Simulation summary

rVV10 gives W3TeSe8 in R-3m an elastic stiffness coefficient c33 of 49.84 GPa, an elastic stiffness coefficient c44 of 8.70 GPa, a maximum zone-centre phonon frequency ω_max of the modelled cell of 219.1 cm-1 and a Poisson's ratio (Voigt–Reuss–Hill average) of 0.322.

DFT (PBEsol) gives intermetallic Pt2CoIn in P4/mmm a lowest Γ-point phonon frequency excluding acoustic modes (imaginary reported as negative) of 90.35 cm-1.

hybrid DFT (HSE06) gives intermetallic MgLaNi2Bi2 in P-3m1 a lowest Γ-point phonon frequency excluding acoustic modes (imaginary reported as negative) of 57.93 cm-1.

MS2 predicts that ordered Cd0.5Mg0.5Se in P4/mmm has a mean atomic volume of 21.6 Å^3/atom.

DFT (PBEsol) gives intermetallic ScIrAg6 in Fm-3m a mean atomic volume of 16.7 Å^3/atom.

DFT (r2SCAN) predicts that half-Heusler LuPtBi in F-43m has a bulk modulus B of 104 GPa.

DD-RSH-CAM gives Sn2CN4 in Aea2 (uniaxial strain ε = +2.4% along [001]) a calculated smallest direct gap of 3.806 eV.

AM05+SOC gives platinum manganese in Pmma a density of states within about 0.4 eV of the Fermi energy of 0.622 states/eV per atom, a largest atomic spin magnetic moment of 3.708 μB and a magnitude of the largest atomic orbital magnetic moment of 0.035 μB. In the lab, MnPt (tetragonal, P4/mmm) shows an ordered moment of 4.3 μB (for Mn, 290 K).

r2SCAN+rVV10 gives Pb2SnBr6 in R-3m a lattice parameter along the a axis of 4.374 Å, a c lattice constant of 56.47 Å, a mass per unit volume of 5.390 g cm⁻³ and a mean nearest-neighbor separation of 3.026 Å.

SevenNet-0 (machine-learned potential) gives intermetallic Mn5Al2 in R-3m a lowest Γ-point phonon frequency excluding acoustic modes (imaginary reported as negative) of 27.32 cm-1.

hybrid DFT (HSE06) gives BeZnSe2 in Pna21 a calculated energy gap of 3.65 eV.

DFT (r2SCAN) predicts that tellurium in Cmmm has a density of states within about 0.4 eV of the Fermi energy of 0.581 states/eV per atom.